Computed values

With PBEsol on rescaled r2SCAN geometries, we obtain for one nitrogen atom introduced into the amorphous TiSi structure (for 50% equilibrium filling of the most stable site under ideal N2 gas, averaged over the simulated samples) (remark: not checked against measurements; a learned potential made the glass) a log₁₀[p_gas(25 °C)/bar] of -72.8, a log₁₀[p_gas(100 °C)/bar] of -56.3 and a log₁₀[p_gas(400 °C)/bar] of -27.3.